## rhombohedral AuSe<sub>2</sub>Sn (R-3m), 197Au Mössbauer spectrum
r²SCAN+rVV10 results
Au quadrupole splitting: -4.22 mm/s
EFG tensor eigenvalue V<sub>zz</sub> for Au: -39.8 ×10²¹ V/m²
EFG asymmetry (Au): 0.00

## monoclinic Ag<sub>7</sub>Au<sub>2</sub>In<sub>2</sub> (C2/m), 197Au Mössbauer spectrum
r2SCAN results
Au quadrupole splitting: 1.42 mm/s
EFG tensor eigenvalue V<sub>zz</sub> for Au: 13.4 ×10²¹ V/m²
EFG asymmetry (Au): 0.04

## tetragonal Al<sub>2</sub>AuBaSi (I4mm)
r2SCAN results
Au quadrupolar coupling constant C<sub>Q</sub> (absolute value): 56.7 MHz
highest NQR transition frequency for Au: 28.4 MHz

## hexagonal BiN<sub>2</sub>Sc<sub>4</sub>Sn (P-6m2)
r2SCAN results
T<sub>vis</sub> of a 10 nm film: 31 %

## triclinic ordered VI<sub>0.5</sub>Br<sub>2.5</sub> (P1)
r²SCAN+U+rVV10 shifted to the HSE06 gap results
direct-transition absorption onset at α = 10 × 10⁴ cm⁻¹: 3.00 eV

## hexagonal Al<sub>3</sub>ScY<sub>5</sub> (P-62m)
r2SCAN results
μ_0M_s: 0.13 T
Fermi-level spin polarization: 48 %

## Bi<sub>12</sub>SiO<sub>20</sub>(100) [I23] covered by HfO<sub>2</sub>(001) [Pbca]
r²SCAN+rVV10 with HSE06 band edges results
remark: this method missed its lab check
CBO (film − the substrate): 1.53 eV

## orthorhombic Bi<sub>2</sub>In<sub>3</sub>S<sub>7</sub> (Cmc2<sub>1</sub>)
r²SCAN+rVV10 results
vibrational free energy at 200 K: -2 meV atom⁻¹

## Ba8GaGe2 (C2/m)
r2SCAN results
EFG tensor eigenvalue V<sub>zz</sub> for Ga: 2.15 ×10²¹ V/m²
EFG asymmetry (Ga): 0.28
Ga quadrupolar coupling constant C<sub>Q</sub> (absolute value): 8.90 MHz
highest NQR transition frequency for Ga: 4.51 MHz
EFG tensor eigenvalue V<sub>zz</sub> for Ge: 2.43 ×10²¹ V/m²
EFG asymmetry (Ge): 0.66

## V5Mn4Pd (P4/mmm)
r²SCAN+SOC results
Pd orbital moment for magnetization along the c axis: -0.001 μ_B
orbital moment μ<sub>L</sub> of Pd for spins parallel to the a axis: -0.010 μ_B

## tetragonal BaIr<sub>2</sub>N<sub>2</sub>Sr (P-4m2)
r2SCAN results
EFG tensor eigenvalue V<sub>zz</sub> for Ir: -55.4 ×10²¹ V/m²
EFG asymmetry (Ir): 0.08
Ir quadrupolar coupling constant C<sub>Q</sub> (absolute value): 1093 MHz
highest NQR transition frequency for Ir: 547 MHz

## tetragonal CaIrMnP<sub>2</sub> (I-4m2), 193Ir Mössbauer spectrum
r2SCAN results
Ir quadrupole splitting: 1.17 mm/s
EFG tensor eigenvalue V<sub>zz</sub> for Ir: 7.61 ×10²¹ V/m²
EFG asymmetry (Ir): 0.08

## single-layer BiOCl on a Sn(101) electrode
r²SCAN+rVV10 with HSE06 band edges results
remark: this method failed a lab check: a barrier's change between two contacts, against spectra
φ<sub>Bn</sub>: -0.35 eV

## monoclinic Sb<sub>2</sub>Se<sub>3</sub> (C2/m), F replacing Se (F<sub>Se</sub>), Wyckoff site 4i, x = 0.12, y = 0, z = 0.96
DD-RSH-CAM results
trap level E<sub>t</sub> − E<sub>v</sub> (+1/−1): 0.61 eV
trap depth E<sub>c</sub> − E<sub>t</sub> (+1/−1): 0.12 eV

## orthorhombic AuO<sub>2</sub>Sr (Pmma)
r2SCAN results
EFG tensor eigenvalue V<sub>zz</sub> for Au: 30.3 ×10²¹ V/m²
EFG asymmetry (Au): 0.76

## La2Mn3FeSi4 (P-4m2)
r²SCAN+SOC results
magnetocrystalline anisotropy energy per unit volume: 0.48 MJ/m³
MCA energy: 0.13 meV per magnetic atom